Simulation summary

Zn on Ga's site with added H near the interface of Al2O3 on GaN(0001) (3.4 Å inside GaN from interface 1, Al₂O₃/GaN on the (0001) Ga face) was studied in HSE06 (remark: one site in one model; not checked against measurements), where its passivation reaction energy (negative if exothermic) exchanging atoms with H2 molecules (Fermi level at mid-gap of GaN) equals -0.37 eV.
an N dangling bond (backed by two Ga and one Al) with added H near the interface of Si3N4 on the polar faces of Al0.25Ga0.75N (1.0 Å into the Al0.25Ga0.75N from interface 2, the N face, (000-1), of Al0.25Ga0.75N against Si3N4) was studied in r2SCAN (remark: one site in one model; the defect moves or rebonds away from this site; a lower structure may be missing; not checked against measurements), where its passivation reaction energy (negative if exothermic) exchanging atoms with H2 molecules (Fermi level at mid-gap of Al0.25Ga0.75N) equals -0.95 eV.